Computed values

When cleavage through a sheet of Te on Ir sites in the (111) plane of Ir [Fm-3m] (3.91 Te per nm² or 1 per 4 primitive cells of the plane, neutral cell, cut between atomic planes 2.22 Å apart, with Te on the relaxed surface after cleaving) is calculated with r2SCAN meta-GGA, the net Bader charge of tellurium is 0.39 e, the shortest Te-Ir interatomic distance is 2.645 Å and the height of tellurium relative to the outermost substrate atom is 1.09 Å.